Computed values

DFT-r2SCAN predicts that Ga6P2As3Sb in Pmm2 has a theoretical bandgap of 0.71 eV.
DFT-r2SCAN predicts that Cs₂NaIrCl₆ in Fm3̄m, cubic (+1.6% uniaxial deformation along [110]) has a theoretical bandgap of 1.93 eV.
DFT-HSE06 predicts that NaSrLaBr₆ in P3, trigonal has a theoretical bandgap of 5.17 eV.
HISS+SOC predicts that ZrTiN₂ in Pmmn, orthorhombic has a theoretical bandgap of 0.00 eV.
DFT-r2SCAN predicts that SrMn₂As₂ in P3̄m1, trigonal (fixed SrMn₂P₂ cell) (remark: doubtful: it relaxed to a cell whose proportions differ from the given one's by over 8%) has a theoretical bandgap of 0.00 eV.
HSE06+D3(BJ) gives InGaBi₂S₂ in Cm, monoclinic ([001], [010] shear strain component = +1.12%) a theoretical bandgap of 0.76 eV.
DFT-r2SCAN gives MnGa in P213 (at 15 GPa) a theoretical bandgap of 0.00 eV.
DFT-PBEsol gives TaSb₄ in C2/c, monoclinic a theoretical bandgap of 0.00 eV.
DFT-r2SCAN gives 4H-Ge in P6₃/mmc, hexagonal (+2.4% equibiaxial strain in (112̄0)) a theoretical bandgap of 0.00 eV.
OFR2 predicts that Ta₃W₄Ru in Pmm2, orthorhombic has a theoretical bandgap of 0.00 eV.
DFT-r2SCAN predicts that Y₆Co₄NiPd in I4/mmm, tetragonal (-2.4% uniaxial deformation along [100]) has a theoretical bandgap of 0.00 eV.
DFT-HSE06 predicts that SrPbO₂ in Pmmn, orthorhombic (fixed SrSnO₂ cell) has a theoretical bandgap of 2.06 eV.
PBE0 predicts that Al₅P₂As₂Sb in R3m, rhombohedral (under 3 GPa) has a theoretical bandgap of 1.45 eV.
DFT-HSE06 predicts that CdHgZn6S8 in P3m1 has a theoretical bandgap of 1.87 eV.
DFT-HSE06 gives MgZn₃Se₃Te in Cm, monoclinic a theoretical bandgap of 2.04 eV.
HSEsol gives AuAgAl₂ in P4/mmm, tetragonal a theoretical bandgap of 0.00 eV.